First-principles data

## W$_{6}$BeO$_{12}$ [R3, #146], temperature: 300
DFT-r2SCAN results
c-axis κ$_{lat}$ at 300 K from first-principles Boltzmann transport (r²SCAN): 19.46 W/mK